DFT results

Formula  Space group  System  Method  r2SCAN+G0W0 band gap with SOC [eV]  CBM spin splitting (G0W0+SOC, r²SCAN starting point) [eV]  Onset of unoccupied d states measured from the conduction band bottom (G0W0+SOC, r2SCAN starting point) [eV]
MgMo₂O₄  Fd3̄m  start: r²SCAN  spin-polarised G0W0 from r²SCAN (with PBEsol+U's spin-orbit coupling added)  2.29  0.00  0.00
CrOF  Pmmn  start: r²SCAN  spin-polarised G0W0 from r²SCAN (with r²SCAN+U's spin-orbit coupling added)  3.76  0.00  0.00
Mg2VO3  P-3m1  start: r²SCAN  spin-polarised G0W0 from r²SCAN (with PBEsol+U's spin-orbit coupling added)  2.88  0.00  0.88
Ni₃O(OH)₄  P3̄m1  start: r²SCAN  spin-polarised G0W0 from r²SCAN (with r²SCAN+U's spin-orbit coupling added)  4.24  0.00  1.00